First-principles data

Task: estimate the PBEsol ΔSCF on r²SCAN+rVV10 geometries result for a Ga atom (in C6H19GaN3; bonded to 3 N, and to O of the surface) of reacted Ga(NMe2)3 (turned into C6H19GaN3 (with H from the slab, on O)) on (101) face of alpha-cristobalite SiO2 carrying 4.9 hydroxyls per square nanometre as single silanols (adsorbed at an areal density of 0.61/nm²) (remark: its lab check passed, but had no case like this; its calibration, in a metal, may not carry over; other products may be lower).
Answer: binding energy E_b of the gallium 2p3/2 level with respect to the vacuum level of the surface without adsorbates (calibrated to one measured line) 1122.99 eV

Q: What does HSE06 give for In substituting for Si in 4H-silicon carbide in P63mc (lowest formation energy configuration for each q) (remark: not checked against measurements)?
A: The relaxation volume ΔV_rel of the 0 charge state is 10.2 Å3, the dE_f/dε for biaxial strain in the (001) plane, tension positive, q = 0 is -238 meV/%, the dE_f/dε for uniaxial stress ∥ [100] (ε > 0 in tension, q = 0, min. over orientations) is -136 meV/% and the highest slope of formation energy vs. tensile strain among defect orientations, uniaxial stress along [100], charge 0 is -74 meV/%.

Task: estimate the HSE06 on r²SCAN+rVV10 geometries result for GaN (wurtzite), Yb content 16.7% of cation sites (stress-free, one Ga40Yb8N48 SQS, most favourable unconstrained ferroelectric reversal path identified in a cell of 48 f.u.) (remark: 4f levels left out).
Answer: calculated band gap (at the transition state) 2.93 eV

Task: estimate the ωB97M-V//ωB97X-D3(BJ) result for gaseous SiMe3(vinyl) (name: vinyltrimethylsilane).
Answer: proportion of C 2p character in the vertically ionised molecular orbital 93 % and √⟨r²⟩ of the orbital emptied upon vertical ionization 1.9 Å